DFT results

Q: What does LDA give for hexagonal Ni6GeSi2 [No. 189]?
A: The electronic density of states near the Fermi level (within about 0.2 eV) is 0.358 states/eV per atom.

Q: What does GGA-PBEsol give for hexagonal TiGe [No. 194] (on the lattice of SnGe) (remark: doubtful)?
A: The electronic density of states near the Fermi level (within about 0.2 eV) is 0.606 states/eV per atom and the mean carrier speed at the Fermi energy is 2.423 10⁵ m/s.

Task: estimate the GGA-PBEsol result for Cu [Fm-3m].
Answer: electronic density of states near the Fermi level (within about 0.2 eV) 0.296 states/eV per atom, mean carrier speed at the Fermi energy 10.98 10⁵ m/s and melting point 1398 K
In experiments on it, the melting point is 1355 K (approximate).

Q: What does GGA-PBE give for orthorhombic Sc2AuGaGe2 [No. 25]?
A: The electronic density of states near the Fermi level (within about 0.2 eV) is 0.453 states/eV per atom.

Task: estimate the LDA result for trigonal ordered Sn0.5Ge0.5Se2 [No. 164] (remark: doubtful).
Answer: electronic density of states near the Fermi level (within about 0.2 eV) 0.232 states/eV per atom

Q: What does LDA give for cubic trilithium antimonide [No. 221] (remark: doubtful)?
A: The electronic density of states near the Fermi level (within about 0.2 eV) is 0.442 states/eV per atom and the mean carrier speed at the Fermi energy is 5.683 10⁵ m/s.

Q: What does LAK give for monoclinic WSn2Se6 [No. 12]?
A: The electronic density of states near the Fermi level (within about 0.2 eV) is 0.442 states/eV per atom.

Task: estimate the PBE+D3(BJ) result for hexagonal scandium monoselenide [No. 186].
Answer: electronic density of states near the Fermi level (within about 0.2 eV) 1.726 states/eV per atom, mean carrier speed at the Fermi energy 1.400 10⁵ m/s and total energy with respect to the P-3m1 structure 357.7 meV atom⁻¹